Compound	Symmetry	Case	Theory	Remark	Result
Ag2NiSn	P4/nmm	-	LDA (VWN)	-	density of states within about 0.2 eV of the Fermi level 0.418 states/eV per atom
TiGa3	Pm-3m	(111)-oriented surface, d_slab = 11.4 Å	DFT-LDA	-	density of states within about 0.2 eV of the Fermi level 0.334 states/eV per atom
Ni2GeSi	Pmc21	-	r2SCAN meta-GGA	-	density of states within about 0.2 eV of the Fermi level 0.280 states/eV per atom
LaAuAl3	I4mm	(100)-oriented surface, d_slab = 6.6 Å	DFT (PBE)	-	density of states within about 0.2 eV of the Fermi level 0.582 states/eV per atom
In4AlN2Sb3	R3m	-	DFT (PBEsol)	doubtful	density of states within about 0.2 eV of the Fermi level 0.227 states/eV per atom
zirconium diarsenide	Pnma	(001)-oriented surface, d_slab = 18.2 Å	DFT-LDA	doubtful	density of states within about 0.2 eV of the Fermi level 0.093 states/eV per atom
anti-NiAs-type niobium nitride	-	-	optB88-vdW	-	density of states within about 0.2 eV of the Fermi level 0.200 states/eV per atom; mean Fermi velocity 4.608 10⁵ m/s
TaW2Mo2	C2/m	(100) surface, 19.4 Å film	DFT (PBEsol)	-	density of states within about 0.2 eV of the Fermi level 0.613 states/eV per atom
WNbSi4	-	(001) slab, ~12 Å thick, outermost Si replaced by Ge	DFT (PBEsol)	-	density of states within about 0.2 eV of the Fermi level 0.490 states/eV per atom
B2 MgY	Pm-3m	-	DFT (PBE)	-	density of states within about 0.2 eV of the Fermi level 1.279 states/eV per atom; mean Fermi velocity 3.084 10⁵ m/s
InBi	F-43m	(110) surface, 14.5 Å film	RPBE	doubtful	density of states within about 0.2 eV of the Fermi level 0.046 states/eV per atom
tetratantalum hafnium pentacarbide	C2/m	(100)-oriented surface, d_slab = 4.6 Å	DFT (PBEsol)	-	density of states within about 0.2 eV of the Fermi level 0.581 states/eV per atom
LaAu2Si2	I4/mmm	(100) surface, 8.8 Å film	DFT (PBE)	-	density of states within about 0.2 eV of the Fermi level 0.530 states/eV per atom
LiRuGa2	Fm-3m	(110) surface, 8.6 Å film	r2SCAN meta-GGA	-	density of states within about 0.2 eV of the Fermi level 0.371 states/eV per atom
NiCuAl	Cm	(010)-oriented surface, d_slab = 5.5 Å	r2SCAN meta-GGA	-	density of states within about 0.2 eV of the Fermi level 0.495 states/eV per atom
MnS2	Pa-3	(001) surface, 11.0 Å film	DFT (PBE)	-	density of states within about 0.2 eV of the Fermi level 0.529 states/eV per atom; spin polarisation near the Fermi level -93.75 %; largest spin moment on one atom 2.845 μB
LiRhAl2	Fm-3m	-	DFT (PBE)	-	density of states within about 0.2 eV of the Fermi level 0.370 states/eV per atom; mean Fermi velocity 8.178 10⁵ m/s
LaIrSi3	I4mm	(100)-oriented surface, d_slab = 8.5 Å	DFT (PBEsol)	-	density of states within about 0.2 eV of the Fermi level 0.470 states/eV per atom
NbSiAs	P4/nmm	(100)-oriented surface, d_slab = 7.0 Å	DFT-LDA	-	density of states within about 0.2 eV of the Fermi level 0.606 states/eV per atom
PtNiAl2	P21	(100) surface, 14.2 Å film	r2SCAN meta-GGA	-	density of states within about 0.2 eV of the Fermi level 0.252 states/eV per atom
Ru3Co	C2/m	(001) surface, 9.1 Å film	DFT-LDA	-	density of states within about 0.2 eV of the Fermi level 1.590 states/eV per atom; spin polarisation near the Fermi level 0.21 %; largest spin moment on one atom 0.618 μB
RuWN2	P3m1	(11-20) surface, 5.6 Å film	DFT-LDA	-	density of states within about 0.2 eV of the Fermi level 0.666 states/eV per atom
NiSi	Pmmn	(001) surface, 18.7 Å film	DFT-LDA	-	density of states within about 0.2 eV of the Fermi level 0.357 states/eV per atom
MoGaSi	P3_212	(0001)-oriented surface, d_slab = 6.6 Å	RPBE	-	density of states within about 0.2 eV of the Fermi level 0.813 states/eV per atom
TiNbO4	I-4m2	(100) surface, 7.8 Å film	DFT (PBEsol)	-	density of states within about 0.2 eV of the Fermi level 0.186 states/eV per atom; largest spin moment on one atom 0.000 μB
Na6ZnGe2	C2/m	-	vdW-DF	-	density of states within about 0.2 eV of the Fermi level 0.068 states/eV per atom
niobium diselenide	P6_3/mmc	-	LDA (VWN)	-	density of states within about 0.2 eV of the Fermi level 0.924 states/eV per atom
TaNb2C3	I4/mmm	-	r2SCAN meta-GGA	-	density of states within about 0.2 eV of the Fermi level 0.283 states/eV per atom
costibite CoSbS	Pmn21	-	DFT-LDA	-	density of states within about 0.2 eV of the Fermi level 0.200 states/eV per atom
NiRu	P4/mmm	(110)-oriented surface, d_slab = 5.4 Å	r2SCAN meta-GGA	doubtful	density of states within about 0.2 eV of the Fermi level 1.454 states/eV per atom
IrNiSi2	Pmn2_1	(100)-oriented surface, d_slab = 5.2 Å	r2SCAN meta-GGA	-	density of states within about 0.2 eV of the Fermi level 0.412 states/eV per atom
FeSbAs	Pmn2_1	(100)-oriented surface, d_slab = 7.5 Å	DFT (PBE)	doubtful	density of states within about 0.2 eV of the Fermi level 0.986 states/eV per atom